Simulation summary

Task: estimate the hybrid DFT (HSE06) result for Cs4SrU3O12 in No. 229.
Answer: theoretical band gap 3.66 eV

Task: estimate the DFT (r2SCAN) result for Ag2CoSn3Se8 in No. 166.
Answer: states at the Fermi level per eV per atom of its element (Ag 4d) 0.036, states at the Fermi level per eV per atom of its element (Co 3d) 0.85, states at the Fermi level per eV per atom of its element (Sn 5s) 0.039, states at the Fermi level per eV per atom of its element (Sn 5p) 0.017 and states at the Fermi level per eV per atom of its element (Se 4p) 0.20